Computed values

Formula, System, Functional, Remark, Shortest bond length Si-Si [Å], Longest bond length Si-Si [Å], Bond length Si-Hf (to the adsorbate) [Å]
"bare Si(100), with buckled dimers (p(2×2))", "surface Si atom (bonded to 3 Si, and to Hf of the adsorbate; 0.2 Å below the adsorbate-free surface's top heavy atom; one of 2 alike) beside the adsorbed product of the step HfCl4 → HfCl3* + Cl*, coverage 0.85 per nm²", r2SCAN+rVV10, the product may have lower forms, 2.37, 2.40, 2.73